DFT results

PbTiO3 [P21/m], Sn substituting for Pb, 1 in 6 / hybrid DFT (HSE06) / a-axis length: 6.240 angstrom / b: 3.821 angstrom / lattice constant c: 6.759 angstrom / average distance from the dopant site to its 5 nearest neighbors: 2.419 angstrom / relative change in volume per atom: -1.109 %
Zr2Co3Si5 [C2/c], Al substituting for Si (site 1 of 3), 1 in 20 / DFT (r2SCAN) / average DOS within approximately ±0.4 eV of the Fermi level: 0.321 states/eV per atom / spin polarisation near the Fermi level: 0.67 % / cell spin magnetic moment: 1.273 Bohr magnetons / largest on-site spin moment: 0.483 Bohr magnetons
RhMo3Nb4 [#47], Sc_Nb center (next to 4 Mo and 4 Rh), site fraction 1/16 / DFT (r2SCAN) / substitution energy: -0.34 eV
Cu3RuNi2Co [#44] / DFT (PBEsol) / atomic volume: 11.3 Å3/atom
α-lithium oxide, Re_Li center, site fraction 1/32 / hybrid DFT (HSE06) / substitution energy: 8.28 eV
TiSnTaS6 [Cm] / rVV10 / average DOS within approximately ±0.2 eV of the Fermi level: 0.309 states/eV per atom / modulus of rigidity (Hill average): 23.89 GPa / Young's modulus (Voigt–Reuss–Hill average): 59.40 GPa / Poisson's ratio (Voigt–Reuss–Hill average): 0.243
fluorite-type Sn2Pt(110), 9.1 Å thick / r²SCAN+SOC / surface energy σ: 0.63 J/m2
Zn7MgS7Se [#156], V_Zn^× center (site 2 of 7), 48-atom supercell, referenced to the pure elements / r²SCAN+rVV10 / ΔEf: 4.40 eV
Zn2BeS3(010) [#44], 21.9 Å thick / DFT (PBEsol) / surface energy σ: 0.57 J/m2
SnPd5Y [#123] / DFT (r2SCAN) / average DOS within approximately ±0.4 eV of the Fermi level: 0.200 states/eV per atom
PtCs2F4Cl2 [#139], Rb_Cs center, site fraction 1/8 / DFT (PBEsol) / substitution energy: 0.17 eV
In2Zn2Au4Ca3 [#164], In_Au^× center (3-fold site), periodic cell with 33 atoms / DFT (PBEsol) / mean outward relaxation of the nearest neighbours around the defect: 0.021 angstrom / greatest distance moved by any host atom: 0.444 angstrom